At the r2SCAN+rVV10 level, a surface O atom (bonded to Zn, and to Si of the adsorbate; accepting 2 H bonds from O; 0.1 Å above the adsorbate-free surface's top heavy atom) beside the adsorbed product of the step O-H* + SiH2(NEt2)2 → O-SiH2(NEt2)* + HNEt2 on ZnO(10-10) (wurtzite), hydroxylated, with 3.0 terminal OH/nm², 3.0 bridging OH/nm² and 3.0 H2O/nm² (surface concentration Γ = 0.75 nm⁻²) (remark: the product may have lower forms) shows a r(O-Zn) of 1.94 Å, an O–Si bond length to the adsorbate of 1.64 Å and a smallest hydrogen–acceptor separation in hydrogen bonds donated to this atom by oxygen of 1.74 Å.